First-principles data

hydrogen interstitial near the interface between orthorhombic HfO$_{2}$(100) and amorphous SiO$_{2}$, depth 3.5 Å in o-HfO$_{2}$ (from interface 1), 1 O neighbours at q = +1, 3 Hf neighbours at q = -1 | TASK (remark: one site in one model; the same calculation in HSE06 missed its lab check) | position of the +1/-1 level above the valence-band top of orthorhombic HfO$_{2}$: 3.50 eV